Calculated properties

trigonal PbPdLa (space group P31m), Mg-for-Pb substitution (MgPb), 1 out of 9 / r2SCAN / cell parameter a: 7.828 angstrom / unit-cell parameter c: 4.219 angstrom / ⟨dNN⟩ (dopant site, 4-fold coordination): 2.883 angstrom / volume change per atom: -0.477 %
orthorhombic SnGe₂ (space group Imma) / PBEsol / V/N: 26.6 Å³/atom